First-principles data

Formula; Case; Method; Remark; O 1s binding energy shift without final-state effects, relative to the O average in the defect-free film [eV]; O 1s binding energy shift in the initial-state approximation, relative to the same atom without the defect [eV]
Ga-Zn-O in the amorphous phase (Ga:Zn at. ratio 5:1); "O atom (bonded to 2 Ga and 1 Zn; 1.94 Å from the defect) at interstitial H (charge -1; as a hydroxyl; nearest metals Ga at 2.5 Å, Zn at 2.5 Å, Ga at 2.6 Å, Ga at 2.7 Å and Ga at 2.9 Å)"; DFT-r2SCAN; "not checked against measurements; a learned potential made the glass; metals trap two of the electrons; without the cell's charged background, about 0.2 eV higher per unit of positive charge; with the core hole its sign may differ"; 0.11; 0.17
Ga-Zn-O in the amorphous phase (Ga:Zn at. ratio 1:2); "O atom (bonded to 1 Ga and 3 Zn; 2.76 Å from the defect) at an O vacancy with one H 3.9 Å away (charge -1; as H on metal; the missing O was bonded to 1 Ga and 3 Zn; the metals nearest to the vacant site are Zn at 1.5 Å, Zn at 1.6 Å, Zn at 1.8 Å, Zn at 2.0 Å and Zn at 3.3 Å)"; DFT-r2SCAN; "not checked against measurements; a learned potential made the glass; metals trap two of the electrons, and in HSE06 such forms are almost never as stable as charge +1; without the cell's charged background, about 0.2 eV higher per unit of positive charge; with the core hole its sign may differ"; 0.52; 0.34
In-Zn-O in the amorphous phase (In:Zn at. ratio 1:5); "O atom (bonded to 4 Zn; 3.85 Å from the defect) at interstitial H (charge -1; as a hydroxyl; nearest metals Zn at 2.3 Å, Zn at 2.5 Å, Zn at 2.5 Å, Zn at 2.5 Å and In at 2.8 Å)"; DFT-r2SCAN; "not checked against measurements; a learned potential made the glass; it may ionize in a larger cell; metals trap two of the electrons, and in HSE06 such forms are almost never as stable as charge +1; includes a lasting rearrangement of the glass; without the cell's charged background, about 0.2 eV higher per unit of positive charge; with the core hole its sign may differ"; -0.03; 0.03
In-Zn-O in the amorphous phase (In:Zn at. ratio 1:3); "O atom (bonded to 1 In and 3 Zn; 3.48 Å from the defect) at an O vacancy with one H 3.0 Å away (charge -1; as H on metal; the missing O was bonded to 1 In and 3 Zn; the metals nearest to the vacant site are Zn at 1.4 Å, Zn at 1.5 Å, In at 2.1 Å, Zn at 2.5 Å and Zn at 3.2 Å)"; DFT-r2SCAN; "not checked against measurements; a learned potential made the glass; it may ionize in a larger cell; metals trap two of the electrons, and in HSE06 such forms are almost never as stable as charge +1; without the cell's charged background, about 0.2 eV higher per unit of positive charge; with the core hole its sign may differ"; 0.01; -0.15
amorphous phase of In-Ga-Zn-O with 4:1:1 cation stoichiometry; "O atom (bonded to 4 In; 3.66 Å from the defect) at an O vacancy holding one H (charge -1; as H on metal; the missing O was bonded to 4 In; nearest metals In at 1.9 Å, In at 1.9 Å, In at 2.2 Å, In at 2.7 Å and In at 3.9 Å)"; DFT-r2SCAN; "not checked against measurements; a learned potential made the glass; it may ionize in a larger cell; metals trap two of the electrons, and in HSE06 such forms are almost never as stable as charge +1; without the cell's charged background, about 0.2 eV higher per unit of positive charge; with the core hole its sign may differ"; -0.06; -0.21
amorphous phase of In-Ga-Zn-O with 1:1:4 cation stoichiometry; "O atom (bonded to 2 In and 2 Zn; 3.24 Å from the defect) at an O vacancy holding one H (charge +1; as H on metal; the missing O was bonded to 2 In and 2 Zn; nearest metals In at 1.9 Å, Zn at 2.0 Å, Zn at 2.2 Å, In at 3.0 Å and Ga at 3.0 Å)"; DFT-r2SCAN; "not checked against measurements; a learned potential made the glass; without the cell's charged background, about 0.2 eV higher per unit of positive charge; with the core hole its sign may differ"; 0.42; 0.30
amorphous In-Ga oxide (In:Ga = 1:5); "O atom (bonded to 2 In and 1 Ga; 3.66 Å from the defect) at interstitial H (charge +1; as a hydroxyl; nearest metals Ga at 2.3 Å, Ga at 2.5 Å, In at 2.5 Å, Ga at 2.6 Å and Ga at 3.0 Å)"; DFT-r2SCAN; "not checked against measurements; a learned potential made the glass; without the cell's charged background, about 0.2 eV higher per unit of positive charge; with the core hole its sign may differ"; -0.05; -0.04
amorphous phase of In-Ga-Zn-O with 1:1:2 cation stoichiometry; "O atom (bonded to 2 In and 2 Zn; 2.50 Å from the defect) at an O vacancy holding one H (charge -1; as H on metal; the missing O was bonded to 2 In and 2 Zn; nearest metals Zn at 1.7 Å, Zn at 2.0 Å, In at 2.1 Å, In at 2.1 Å and In at 3.1 Å)"; DFT-r2SCAN; "not checked against measurements; a learned potential made the glass; it may ionize in a larger cell; metals trap two of the electrons, and in HSE06 such forms are almost never as stable as charge +1; without the cell's charged background, about 0.2 eV higher per unit of positive charge; with the core hole its sign may differ"; 0.52; 0.03